InIrPdSc in I-4m2, tetragonal was studied in RPA@r2SCAN, where its formation energy from the elements equals -0.8 eV per atom.